DFT results

Y4GaAu3 (Cm) was studied in DFT (PBEsol), where its formation enthalpy equals -0.83 eV atom⁻¹. Mo3Ga3B (Imm2) was studied in r2SCAN meta-GGA, where its formation enthalpy equals 0.18 eV atom⁻¹. ordered KTe0.5Se1.5 (P2_1/c) was studied in GAM (remark: doubtful: it includes the strain energy of another functional's geometry), where its formation enthalpy equals -0.66 eV atom⁻¹. Within r2SCAN meta-GGA, ordered CoSe1.25S0.75 (R3) is found to have a formation enthalpy of -0.29 eV atom⁻¹.